{"compound": "orthorhombic Ga3RhBa", "space_group": "Imma, #74", "method": "DFT (r2SCAN)", "zz component of the Ba electric-field-gradient tensor in its principal axis system [×10²¹ V/m²]": 4.64, "η of the EFG at Ba": 0.68, "absolute value of eQV_zz/h at the barium nucleus [MHz]": 26.5, "highest pure quadrupole resonance frequency of barium [MHz]": 14.2, "zz component of the Rh electric-field-gradient tensor in its principal axis system [×10²¹ V/m²]": -5.35, "η of the EFG at Rh": 0.75}
{"compound": "La2SnSi", "space_group": "Amm2", "method": "DFT (r2SCAN)", "zz component of the Sn electric-field-gradient tensor in its principal axis system [×10²¹ V/m²]": -16.1, "η of the EFG at Sn": 0.46, "zz component of the Si electric-field-gradient tensor in its principal axis system [×10²¹ V/m²]": -3.55, "η of the EFG at Si": 0.65}
{"compound": "rhombohedral Y8AsP3Se4", "space_group": "R-3m, #166", "method": "DFT (r2SCAN)", "zz component of the As electric-field-gradient tensor in its principal axis system [×10²¹ V/m²]": 0.79, "η of the EFG at As": 0.00, "absolute value of eQV_zz/h at the arsenic nucleus [MHz]": 5.96, "highest pure quadrupole resonance frequency of arsenic [MHz]": 2.98, "zz component of the P electric-field-gradient tensor in its principal axis system [×10²¹ V/m²]": 0.44, "η of the EFG at P": 0.32}
{"compound": "AgMgP2O7", "space_group": "C2", "method": "DFT (r2SCAN)", "zz component of the P electric-field-gradient tensor in its principal axis system [×10²¹ V/m²]": 5.73, "η of the EFG at P": 0.39}
{"compound": "monoclinic NiMg11Y", "space_group": "C2/m, #12", "method": "DFT (r2SCAN)", "zz component of the Y electric-field-gradient tensor in its principal axis system [×10²¹ V/m²]": -0.74, "η of the EFG at Y": 0.63, "zz component of the Ni electric-field-gradient tensor in its principal axis system [×10²¹ V/m²]": -0.66, "η of the EFG at Ni": 0.71, "absolute value of eQV_zz/h at the nickel nucleus [MHz]": 2.59, "highest pure quadrupole resonance frequency of nickel [MHz]": 1.40}
{"compound": "ramanite-(Rb) (RbB5O6(OH)4·2H2O)", "method": "r2SCAN+rVV10", "zz component of the Rb electric-field-gradient tensor in its principal axis system [×10²¹ V/m²]": 5.30, "η of the EFG at Rb": 0.56, "absolute value of eQV_zz/h at the rubidium nucleus [MHz]": 17.1, "highest pure quadrupole resonance frequency of rubidium [MHz]": 9.00}
{"compound": "orthorhombic CaTiO3 (calcium titanium trioxide)", "space_group": "Cmcm, #63", "method": "DFT (r2SCAN)", "zz component of the Ti electric-field-gradient tensor in its principal axis system [×10²¹ V/m²]": -0.31, "η of the EFG at Ti": 0.54, "absolute value of eQV_zz/h at the titanium nucleus [MHz]": 1.84, "highest pure quadrupole resonance frequency of titanium [MHz]": 0.382}
{"compound": "tetragonal GeO2 (germanium oxide)", "space_group": "I4/m, #87", "method": "DFT (r2SCAN)", "zz component of the Ge electric-field-gradient tensor in its principal axis system [×10²¹ V/m²]": 3.03, "η of the EFG at Ge": 0.96, "absolute value of eQV_zz/h at the germanium nucleus [MHz]": 14.3, "highest pure quadrupole resonance frequency of germanium [MHz]": 2.20}